Computed values

At the ωB97M-V/C-PCM//B3LYP-D4 level, Si–Si bond oxidation in Si(OH)3-SiH2SiH3 (Si cluster model) by aqueous HO2⁻ (3 further explicit waters, etchant at 1 mol/L, multistep oxidation) (remark: this method missed its lab check) shows a Gibbs free energy barrier at 25 °C (largest rise from the reactants or any preceding minimum) of 35.4 kJ mol⁻¹ and a common logarithm of the transition-state theory (TST) rate per bond per second in 1 molar etchant at 25 °C of 6.6.
At the ωB97M-V/C-PCM//B3LYP-D4 level, the aqueous In–P oxidation reaction between H2O2 and the In(OH)2(H2O)–PH2 molecular cluster model of InP (4 further explicit waters, etchant at 1 mol/L, multistep oxidation) (remark: this method missed its lab check; B3LYP-D4 and ωB97M-V disagree, so the saddle may be misplaced; probably too high, as this functional overestimates saddles with a long O-O bond; the metal has fewer neighbors than in many solids, so may react far more easily than its film; the metal may hold too few waters; ωB97M-V's barriers on metals are below measured ones) shows a Gibbs free energy barrier at 25 °C (largest rise from the reactants or any preceding minimum) of 121.8 kJ mol⁻¹ and a common logarithm of the transition-state theory (TST) rate per bond per second in 1 molar etchant at 25 °C of -8.5.
According to r2SCAN-D4/SMD//B3LYP-D4, aqueous NH2O⁻ cleavage of the Si-As bond of the SiH2(OH)-AsH2 cluster, a model of arsenic-doped silicon (3 further explicit waters, etchant at 1 mol/L, associative path) (remark: this method missed its lab check) has a Gibbs free energy barrier at 25 °C (largest rise from the reactants or any preceding minimum) of 34.2 kJ mol⁻¹ and a common logarithm of the transition-state theory (TST) rate per bond per second in 1 molar etchant at 25 °C of 6.8.
According to ωB97M-V/SMD//B3LYP-D4, the Si-Si bond oxidation step with ClO⁻(aq) for SiH(OH)-Si on a (100)-like edge of a ten-atom cage cluster cut from bulk Si and terminated with H (3 further explicit waters, etchant at 1 mol/L, an alternative to the lowest path found, multistep oxidation) (remark: this method missed its lab check; only the oxidant's O transfer was searched, and its Cl transfer may be much faster) has a Gibbs free energy barrier at 25 °C (largest rise from the reactants or any preceding minimum) of 58.0 kJ mol⁻¹.
According to PBE0-D3(BJ)/SMD//B3LYP-D4, the breaking of the Y-O bond in a cluster model of Y2O3, Y(OH)2(H2O)-OY(OH)2(H2O), by aqueous H2O2 along a pathway that preserves the latter's O-O bond (3 further explicit waters, etchant at 1 mol/L, an alternative to the lowest path found, a path on which the metal first binds the new group) (remark: this method missed its lab check; the metal has fewer neighbors than in many solids, so may react far more easily than its film; the metal may hold too few waters; ωB97M-V's barriers on metals are below measured ones; forms with a further bridge, which can be much lower, were left out) has a Gibbs free energy barrier at 25 °C (largest rise from the reactants or any preceding minimum) of 41.2 kJ mol⁻¹.
According to PBE0-D3(BJ)/SMD//B3LYP-D4, the aqueous Ge–Si oxidation reaction between H2SO5 and the GeH(OH)2–SiH3 molecular cluster model of SiGe (3 further explicit waters, etchant at 1 mol/L, its parts already together, an alternative to the lowest path found, multistep oxidation) (remark: this method missed its lab check; ωB97M-V's barriers for Ge and SiGe are far above those from measured etch rates) has a Gibbs free energy barrier at 25 °C (largest rise from the reactants or any preceding minimum) of 80.8 kJ mol⁻¹.
According to ωB97M-V/C-PCM//B3LYP-D4, the Ge–O bond-breaking reaction in the etching of SiGe oxide by aqueous HF with H3O⁺, modeled by the Ge(OH)F2-OSiH3 cluster (3 further explicit waters, etchant at 1 mol/L, its parts already together, an alternative to the lowest path found, associative path) (remark: this method missed its lab check; rough, as a constrained structure stands in for a saddle) has a Gibbs free energy barrier at 25 °C (largest rise from the reactants or any preceding minimum) of 44.0 kJ mol⁻¹.
According to ωB97M-V/SMD//B3LYP-D4, rupture of the Si–O bond of Si(OSiH3)2F-OSiH3 (a molecular model of SiO2) on attack by acetic acid in water (3 further explicit waters, etchant at 1 mol/L, associative path) (remark: this method missed its lab check) has a Gibbs free energy barrier at 25 °C (largest rise from the reactants or any preceding minimum) of 75.9 kJ mol⁻¹, a common logarithm of the transition-state theory (TST) rate per bond per second in 1 molar etchant at 25 °C of -0.5 and a decimal logarithm of the second-order Eyring rate coefficient per bond in dm³ mol⁻¹ s⁻¹ at 25 °C and infinite dilution of -0.5.
At the ωB97M-V/C-PCM//B3LYP-D4 level, the acid hydrolysis of the Si–Si bond in the silicon cluster model SiH2(OH)-SiH3 by H3O⁺ in aqueous solution (3 further explicit waters, etchant at 1 mol/L, an alternative to the lowest path found, associative path) (remark: this method missed its lab check; probably too high, as the hydronium must stay beside the bond) shows a Gibbs free energy barrier at 25 °C (largest rise from the reactants or any preceding minimum) of 176.6 kJ mol⁻¹.
At the ωB97M-V/C-PCM//B3LYP-D4 level, the attack of HF(aq) that breaks the Si–N bond of Si(NHSiH3)2(NH2)-NHSiH3 (a cluster representing silicon nitride) (3 further explicit waters, etchant at 1 mol/L, associative path) (remark: this method missed its lab check; probably overstates the barrier, as another protonated group would leave first; ωB97M-V's Si-N barriers are far below those from measured etch rates) shows a Gibbs free energy barrier at 25 °C (largest rise from the reactants or any preceding minimum) of 79.1 kJ mol⁻¹ and a common logarithm of the transition-state theory (TST) rate per bond per second in 1 molar etchant at 25 °C of -1.1.
At the ωB97M-V/C-PCM//B3LYP-D4 level, the aqueous cleavage of the Hf-O bond of HfF3-OHf(OH)3 (a cluster model of HfO2) by H3PO4 (3 further explicit waters, etchant at 1 mol/L, an alternative to the lowest path found, a path on which the metal first binds the new group) (remark: this method missed its lab check; the metal has fewer neighbors than in many solids, so may react far more easily than its film; the metal may hold too few waters; ωB97M-V's barriers on metals are below measured ones; forms with a further bridge, which can be much lower, were left out) shows a Gibbs free energy barrier at 25 °C (largest rise from the reactants or any preceding minimum) of 66.7 kJ mol⁻¹.
At the PBE0-D3(BJ)/SMD//B3LYP-D4 level, aqueous-phase scission of the tin–oxygen bond in SnF3-OSn(OH)3 (a molecular model for SnO2) by the HF2⁻ ion (3 further explicit waters, etchant at 1 mol/L, a path on which the metal first binds the new group) (remark: this method missed its lab check; the metal has fewer neighbors than in many solids, so may react far more easily than its film; the metal may hold too few waters; ωB97M-V's barriers on metals are below measured ones; forms with a further bridge, which can be much lower, were left out) shows a Gibbs free energy barrier at 25 °C (largest rise from the reactants or any preceding minimum) of 86.6 kJ mol⁻¹ and a common logarithm of the transition-state theory (TST) rate per bond per second in 1 molar etchant at 25 °C of -2.4.
At the LC-ωPBE-D3(BJ)/SMD//B3LYP-D4 level, aqueous Ti-O scission with HCl as the etching species (Ti(OH)3-OTi(OH)3 cluster for TiO2) (3 further explicit waters, etchant at 1 mol/L, its parts already together, a path on which the metal first binds the new group) (remark: this method missed its lab check; the metal has fewer neighbors than in many solids, so may react far more easily than its film; the metal may hold too few waters; ωB97M-V's barriers on metals are below measured ones; forms with a further bridge, which can be much lower, were left out) shows a Gibbs free energy barrier at 25 °C (largest rise from the reactants or any preceding minimum) of 39.3 kJ mol⁻¹ and a common logarithm of the transition-state theory (TST) rate per bond per second with 1 molar pre-associated etchant at 25 °C of 5.9.
At the ωB97M-V/SMD//B3LYP-D4 level, the scission by HF(aq) with HCl(aq) of the Si–N bond in the Si(NHSiH3)2(NH2)-NHSiH3 cluster model of SiN_x (3 further explicit waters, etchant at 1 mol/L, its parts already together, associative path) (remark: this method missed its lab check; ωB97M-V's Si-N barriers are far below those from measured etch rates) shows a Gibbs free energy barrier at 25 °C (largest rise from the reactants or any preceding minimum) of 25.5 kJ mol⁻¹ and a common logarithm of the transition-state theory (TST) rate per bond per second with 1 molar pre-associated etchant at 25 °C of 8.3.
At the PBE0-D3(BJ)/SMD//B3LYP-D4 level, the reaction of NH2O⁻(aq) with the low-k SiOCH model cluster Si(OSiH3)(OH)2-CH3 that cleaves the Si–C bond (3 further explicit waters, etchant at 1 mol/L, an alternative to the lowest path found, direct path with no adduct) (remark: this method missed its lab check) shows a Gibbs free energy barrier at 25 °C (largest rise from the reactants or any preceding minimum) of 153.6 kJ mol⁻¹.
At the ωB97M-V/C-PCM//B3LYP-D4 level, the aqueous cleavage of the Ge-Si bond of Ge(SiH3)3-SiH3 (a cluster model of SiGe) by acid hydrolysis with H3O⁺ (3 further explicit waters, etchant at 1 mol/L, an alternative to the lowest path found, direct path with no adduct) (remark: this method missed its lab check; ωB97M-V's barriers for Ge and SiGe are far above those from measured etch rates) shows a Gibbs free energy barrier at 25 °C (largest rise from the reactants or any preceding minimum) of 210.5 kJ mol⁻¹.